1. Ga3Al2PSb4 (space group #160), (11-20) surface plane, film thickness 8.5 Å: HSE06 electron affinity 3.8 eV
2. Cd2Hg2ZnS5 (space group Cm), (010) surface, 6.1 Å film: HSE06 electron affinity 4.0 eV